Calculated properties

reaction 5 Ti(C6H6)2(g) + 3 SiH3CH3(g) → Ti5Si3(s) + 10 C6H6(g) + 3/2 C2H4(g) + 6 H2(g) by ωB97M(2) with measured sublimation enthalpies and rev-vdW-DF2's formation energy of the solid (remark: the same calculation in ωB97M-V missed its lab check) => reaction enthalpy ΔH at T = 298 K -4.16 eV
uncovered (110) face of molybdenum, C atom (bonded to 2 H, N and C; C-N 1.46 Å, C-C 1.53 Å; one of 2 alike) of intact adsorbed Hf(NEt2)4, adsorbed at an areal density of 0.65/nm² by PBEsol ΔSCF on r2SCAN+rVV10 geometries (remark: its lab check passed, but had no case like this; the hole is probably overscreened in this small cell; a charge-transfer final state, so the main line may lie higher) => C 1s core-level binding energy relative to EF (calibrated against one experimental peak) 286.13 eV
HfO2/SiO2 on (001) Si0.75Ge0.25 coherently strained to silicon, Si atom (bonded to 1 Cl at 2.07 Å, 2 Si at 2.36 to 2.43 Å and 1 Ge at 2.41 Å; bonded to the added Cl; 0.5 Å into the Si0.75Ge0.25 from the Si0.75Ge0.25/SiO2 interface at the channel's upper face) at a Si dangling bond (backed by two Si and one Ge) with added Cl (charge 0; 0.5 Å into the amorphous SiO2 from the Si0.75Ge0.25/SiO2 interface at the channel's upper face) in a stack by HSE06 (remark: one small model of the interface; the alloy is an ordered stand-in) => ground-state intrinsic atomic orbital (IAO) charge on the silicon atom 0.31 e
CoSi (P213), H trapped at a vacancy of Si, H next to 3 Co by PBEsol on rescaled r2SCAN geometries (remark: not checked against measurements) => binding energy of interstitial hydrogen to the vacancy excluding ZPE (positive for attraction) 1.34 eV, Eb(H–vacancy) for interstitial H (positive = bound, incl. r²SCAN ZPE) 1.36 eV
superlattice of alternating (100) layers of anatase TiO2 and GeO2, 3 and 1 cation planes in turn, stress-free, space group Pmma, the ideal anatase cell's axes, single domain at 0 K and fixed strain by r2SCAN+rVV10 with PBEsol's Born charges and ε∞ (remark: this method missed its lab check) => mean static relative permittivity 30.7, static k value (out of plane) 31.9, zero-frequency relative permittivity along a 31.9, static dielectric constant along b 39.6, static dielectric constant along c 20.8
an O vacancy with added S near the interface of amorphous HfO2 on amorphous In2O3, 0.0 Å into the amorphous HfO2 from interface 1 by r2SCAN (remark: one site in one model; a lower state of another sort isn't counted; a lower structure may be missing; not checked against measurements) => E_bind of S (isolated-atom reference, positive = stable against loss of the atom), same charge +2 with and without the atom 2.06 eV, energy gain on capture of a free S atom (positive if bound), Fermi level at the a-In2O3 conduction band minimum 2.29 eV
OH/H-terminated Ge(100)-(2×1) (one of each per dimer, all OH on the same side of the dimer row), band of the umbrella of CH3 bonded to C (mixed with the wag of CH2 bonded to C and N; 3 modes per cell) at the reacting site after the step O-H* + Hf(NEtMe)4 → O-Hf(NEtMe)3* + HNEtMe, 1.3 nm² per periodic cell by r2SCAN+rVV10 (remark: not checked against measurements; the product may have lower forms) => IR intensity per cell with the field normal to the surface 5.4 km/mol
ligand redistribution IrF6(g) + SiH2I2(g) → IrF5I(g) + SiH2FI(g) by ωB97X-D3(BJ) => S(products) − S(reactants) at 298 K and 1 bar 29.7 J/(mol K)
siloxane-bridged α-quartz SiO2(0001), bare, Hf atom (in C9H24HfN3; bonded to 3 N, and to O of the surface) of the adsorbed product of the step Hf(NEtMe)4 → Hf(NEtMe)3* + NEtMe*, adsorbed at an areal density of 0.70/nm² by r2SCAN ΔSCF on r2SCAN+rVV10 geometries (remark: not checked against measurements; the product may have lower forms; less sure for a transition metal in a compound) => ΔBE(Hf 4f7/2) vs. Hf bonded to 4 N in Hf(NEtMe)4(g) 0.53 eV, initial-state core-level binding-energy shift of Hf 4f7/2 relative to Hf bonded to 4 N in TEMAH gas 0.94 eV, final-state term of the Hf 4f7/2 CLS (total minus initial-state part) relative to Hf bonded to 4 N in gaseous TEMAH -0.41 eV
ZnS (F-43m), under (111)[11-2] shear, all other stress components relaxed by r2SCAN => elastic strain energy per atom at a shear strain of 21% 57.6 meV atom⁻¹, elastic strain energy per atom at a shear strain of 24.5% 75.4 meV atom⁻¹, elastic strain energy per atom at a shear strain of 28% 94.7 meV atom⁻¹, elastic strain energy per atom at a shear strain of 31.5% 115.2 meV atom⁻¹, elastic strain energy per atom at a shear strain of 35% 137.0 meV atom⁻¹, elastic strain energy per atom at a shear strain of 38.5% 159.9 meV atom⁻¹
vitreous As2Se3, reaction As-Se + HCl → As-Cl + H-Se of one molecule with one As-Se bond, at one 2.4 Å bond picked as typical, with the attacked As bonded to 3 Se, and the leaving Se to 1 Se and 1 As at an angle of 97° to the bond by r2SCAN+rVV10 (remark: this method missed its lab check on reaction energies; a learned potential made the glass; includes a lasting rearrangement of the glass) => Gibbs energy of reaction ΔrG (25 °C, all partial pressures 1 bar) 0.76 eV, Gibbs energy of reaction ΔrG (400 °C, all partial pressures 1 bar) 1.30 eV, Gibbs energy of reaction ΔrG (900 °C, all partial pressures 1 bar) 1.98 eV
non-crystalline Ga-Zn oxide of metal composition Ga:Zn = 1:1, O atom (bonded to 3 Ga and 1 Zn; 3.53 Å from the defect) at interstitial H (charge -1; as a hydroxyl; nearest metals Zn at 2.4 Å, Zn at 2.4 Å, Zn at 2.5 Å, Zn at 2.6 Å and Ga at 2.7 Å) by r2SCAN (remark: not checked against measurements; a learned potential made the glass; metals trap two of the electrons; includes a lasting rearrangement of the glass; without the cell's charged background, about 0.2 eV higher per unit of positive charge; with the core hole its sign may differ) => ΔEB(O 1s, initial state) with respect to the pristine-film O average 1.22 eV, initial-state O 1s core-level binding energy shift relative to the same atom in the defect-free structure -0.03 eV
the sublimation Er2(OtBu)2(C5H5)4(s) → Er2(OtBu)2(C5H5)4(g), molecular crystal, space group P21/c, 2 formula units per primitive cell by r2SCAN-D4//rev-vdW-DF2 (remark: the same calculation in rev-vdW-DF2 missed its lab check on differences between like compounds) => vibrationless sublimation energy Δ_subE at 0 K 149.6 kJ mol⁻¹, subl. enthalpy (298 K) 145.5 kJ mol⁻¹, D4 vdW part of the vibrationless sublimation energy 98.5 kJ mol⁻¹
the reaction C2* → 2 C* on Ir(100) by harmonic transition-state theory on optB88-vdW//rev-vdW-DF2 (remark: the same calculation in rev-vdW-DF2 missed its lab check on barriers) => log10 of the rate constant of the forward reaction in s⁻¹ at 200 °C 1.2, log10 of the rate constant of the forward reaction in s⁻¹ at 300 °C 3.3, log10 of the rate constant of the forward reaction in s⁻¹ at 400 °C 4.8, common logarithm of the rate constant of the back reaction in s⁻¹ per site, at 300 °C and unit coverages -6.5
C1 (CaF2-type) NiSi2 with Ru substituted on Ni sites at the Σ11 (113)[1-10] symmetric tilt grain boundary, substituted for Ni where the boundary is most open, one solute atom per 0.72 nm² of grain boundary by r2SCAN (remark: not checked against measurements) => energy change on moving the solute from a substitutional site in bulk NiSi2 to the segregation site -0.10 eV
non-crystalline Ga-Zn oxide of metal composition Ga:Zn = 1:2, O atom (bonded to 1 Ga and 3 Zn; 2.95 Å from the defect) at an O vacancy (charge 0; the missing O was bonded to 2 Ga and 1 Zn; nearest metals Zn at 1.5 Å, Ga at 1.9 Å, Ga at 2.4 Å, Zn at 3.2 Å and Zn at 3.4 Å) by r2SCAN (remark: such values missed their lab check; a learned potential made the glass) => nuclear quadrupole coupling constant C_Q of ¹⁷O -2.63 MHz, asymmetry parameter η of the electric field gradient tensor 0.23
reaction [Y(NH2OH)(H2O)7]³⁺ = [Y(NH2O)(H2O)6]²⁺ + H2O + H⁺ in water, ligand, in any protonation state: hydroxylamine by r2SCAN-D4/SMD//B3LYP-D4 with 12 explicit outer waters (remark: the same calculation in ωB97M-V/SMD missed its lab check; the method's mean absolute error on like measurements is 2.6 log units) => pKa value at 25 °C 5.7
pristine TiN(100), surface Ti atom (bonded to 5 N, and to N of the adsorbate; 0.2 Å above the adsorbate-free surface's top heavy atom) beside the adsorbed product of the step SiMe3(NHSiMe3) → SiMe3* + NHSiMe3*, adsorbed at an areal density of 0.86/nm² by PBEsol ΔSCF on r2SCAN+rVV10 geometries (remark: its lab check passed, but had no case like this; the program warned about the relaxation's electronic state; its calibration, in a metal, may not carry over; the product may have lower forms) => Ti 2p3/2 core-level binding energy relative to EF (calibrated against one experimental peak) 455.23 eV
reaction AlCpCl2* → AlCpCl* + Cl* on Al-terminated Ni2Al3(10-11) by rev-vdW-DF2 (remark: this method puts whole depositions too far uphill) => ΔE of reaction with adsorbates at infinite separation -0.13 eV
non-crystalline In–Ga–Zn oxide with [In]:[Ga]:[Zn] = 3:1:2, O atom (neighbours Zn at 1.97 Å (which has 4 O), In at 2.10 Å (6 O), In at 2.19 Å (4 O), In at 2.42 Å (7 O); 3.58 Å from the defect) at an O vacancy (charge 0; the missing O was bonded to 3 In and 1 Ga; nearest metals In at 1.9 Å, In at 2.1 Å, In at 2.3 Å, Ga at 2.9 Å and Zn at 3.3 Å) by LAK on r2SCAN geometries (remark: such values missed their lab check; a learned potential made the glass) => nuclear quadrupole coupling constant C_Q of ¹⁷O 2.13 MHz, asymmetry parameter η of the electric field gradient tensor 0.51
non-crystalline In–Ga–Zn oxide with [In]:[Ga]:[Zn] = 3:2:1, O atom (bonded to 3 In and 1 Ga; 3.01 Å from the defect) at interstitial H (charge +1; as a hydroxyl; nearest metals In at 2.6 Å, In at 2.6 Å, Ga at 2.6 Å, Ga at 2.7 Å and In at 3.0 Å) by HSE06 on r2SCAN geometries (remark: such values missed their lab check; a learned potential made the glass) => nuclear quadrupole coupling constant C_Q of ¹⁷O 3.29 MHz
non-crystalline In-Zn oxide of metal composition In:Zn = 1:2, In atom (bonded to 5 O; to 6 O without the defect; 2.23 Å from the defect) at an O vacancy (charge +2; the missing O was bonded to 2 In and 2 Zn; nearest metals Zn at 1.7 Å, In at 2.2 Å, In at 2.3 Å, Zn at 2.9 Å and Zn at 3.2 Å) by r2SCAN (remark: such values missed their lab check, which had only other elements; a learned potential made the glass) => ¹¹⁵In quadrupolar coupling constant C_Q 218 MHz, asymmetry parameter η of the electric field gradient tensor 0.30
non-crystalline In–Ga–Zn oxide with [In]:[Ga]:[Zn] = 2:1:3, Zn atom (bonded to 4 O; 3.14 Å from the defect) at an O vacancy holding one H (charge +1; as H on metal; the missing O was bonded to 1 Ga and 3 Zn; nearest metals Zn at 1.8 Å, Zn at 2.0 Å, Zn at 2.3 Å, Ga at 2.9 Å and Zn at 3.4 Å) by r2SCAN (remark: such values missed their lab check; a learned potential made the glass) => ⁶⁷Zn NQCC (C_Q) 16.0 MHz, asymmetry parameter η of the electric field gradient tensor 0.50
β-Si3N4(0001) with 6.0 NH2/nm² and 6.0 NH/nm², band of the C-H stretch of CH2 bonded to two C (the higher in wavenumber of 2 such; one mode per cell) at the reacting site after the step Ru(chd)(CO)3 → Ru(chd)(CO)2* + CO (chd = 1,3-cyclohexadiene), 1.5 nm² per periodic cell by r2SCAN+rVV10 (remark: such values missed their lab check in r2SCAN+rVV10; the product may have lower forms) => harm. freq. 3057 1/cm, 0→1 transition wavenumber (Morse oscillator estimate) 2919 1/cm, vibrational wavenumber in the harmonic approximation with hydrogen exchanged for deuterium 2254 1/cm
monoclinic HfO2 (P21/c), Mg on Hf's site next to Nb on Hf's site, charge -2, spin 1/2, about C1 symmetry, nucleus: Mg with 6 O at 2.05 to 2.28 Å, part of the defect, 3.78 Å from the atom with the most spin by DD-PBE0 on HSE06 geometries (remark: the isotropic part lacks core polarization) => isotropic HFCC of magnesium-25 -1.02 MHz, anisotropic ²⁵Mg hyperfine coupling constant b (A∥ = a + 2b) -0.14 MHz
reaction Al(C2H5)I* → AlI* + C2H5* on Al-terminated D0₂₃-ZrAl3(110) by harmonic transition-state theory on r2SCAN+rVV10//rev-vdW-DF2 (remark: the same calculation in rev-vdW-DF2 missed its lab check on barriers) => log10 of the rate constant of the forward reaction in s⁻¹ at 200 °C 7.5, log10 of the rate constant of the forward reaction in s⁻¹ at 300 °C 8.4, log10 of the rate constant of the forward reaction in s⁻¹ at 400 °C 8.9, common logarithm of the rate constant of the back reaction in s⁻¹ per site, at 300 °C and unit coverages 11.7
ZrHfO4 (Pc), Ga_Hf-H_i associate, polar orthorhombic phase, Hf and Zr in alternate (001) planes, charge +1, spin 1/2, about C1 symmetry, nucleus: O with 1 Hf at 2.02 Å, 1 Zr at 2.14 Å and 1 O at 2.27 Å, with the most spin by HSE06 (remark: a lower, rearranged state exists) => ¹⁷O A-tensor eigenvalue of smallest magnitude 46.5 MHz, intermediate-magnitude principal value of the ¹⁷O hyperfine tensor 48.2 MHz, largest-magnitude principal value of the ¹⁷O hyperfine tensor -229 MHz, core-polarization contribution to the ¹⁷O isotropic hyperfine coupling constant 79.5 MHz
a free-standing (111) film of 6 cation layers cut from monoclinic (P21/c) ZrO2, bare, doped with 2 N for O and 1 O vacancy per 49 Å² cell, dopants in the second cation layer by r2SCAN on r2SCAN+rVV10 geometries (remark: the same calculation in r2SCAN+rVV10 missed its lab check; includes a lasting rearrangement of the host; includes a move of the O vacancy to the surface) => seg. energy w.r.t. film centre (negative = favourable) -0.381 eV per N
conversion of adsorbed HCOOH to adsorbed COOH plus adsorbed hydrogen on Ru(0001) covered beforehand by 0.6 p-cymene per nm², 1.59 nm² cell, cymene: p-cymene by optB88-vdW//rev-vdW-DF2 (remark: not checked against measurements) => ΔE of reaction with adsorbates at infinite separation -0.77 eV
bilayer of GaSe-type GaInSe2 (Se-Ga-In-Se from the bottom) in AbbA CbbC stacking, bottom-up stacking notation, uppercase anions by LDA (remark: not checked against measurements) => valence band maximum with respect to the top-surface vacuum level -5.907 eV, vacuum-aligned CBM (top-side vacuum reference) -4.893 eV
non-crystalline In–Ga–Zn oxide with [In]:[Ga]:[Zn] = 2:3:1, O atom (bonded to 1 Ga and 2 Zn; 3.84 Å from the defect) at an O vacancy (charge +2; the missing O was bonded to 2 Ga and 1 Zn; nearest metals Ga at 1.7 Å, Ga at 2.3 Å, Zn at 2.5 Å, Ga at 3.4 Å and Zn at 3.7 Å) by HSE06 on r2SCAN geometries (remark: such values missed their lab check; a learned potential made the glass; includes a lasting rearrangement of the glass) => nuclear quadrupole coupling constant C_Q of ¹⁷O 3.92 MHz
the reaction Rh(acac)(cod)* + H* → Rh(cod)* + Hacac* on Rh(111) precovered with 5.1 H per nm², 1.57 nm² cell, Hacac: acetylacetone (enol), acac: acetylacetonate, cod: 1,5-cyclooctadiene by harmonic transition-state theory on RPBE//rev-vdW-DF2 (remark: a lower path, on which other bonds change too, may exist; may be too fast, as any rise to the separated fragments isn't counted) => log10(kf/s⁻¹) at 200 °C, per site at unit coverages 3.1, log10(kf/s⁻¹) at 300 °C, per site at unit coverages 5.2, log10(kf/s⁻¹) at 400 °C, per site at unit coverages 6.6